{"compound": "rhombohedral Mn3VSb2(PO4)6", "space_group": "R3, no. 146", "system": "121Sb Mössbauer effect", "method": "r²SCAN", "average isomer shift relative to InSb [mm/s]": -7.02}
{"compound": "tetragonal CaHfSb", "space_group": "P4/nmm, no. 129", "method": "r²SCAN+rVV10", "⟨q_Bader⟩(Ca) [e]": 1.35, "⟨q_Bader⟩(Hf) [e]": 0.54, "⟨q_Bader⟩(Sb) [e]": -1.88}
{"compound": "orthorhombic La3Ni6Zn5", "space_group": "Immm, no. 71", "method": "r²SCAN", "compression modulus [GPa]": 92}
{"compound": "orthorhombic strontium zinc oxide", "space_group": "Pnma, no. 62", "method": "r²SCAN", "C44 [GPa]": 68.3, "C55 [GPa]": 29.7, "C66 [GPa]": 51.2}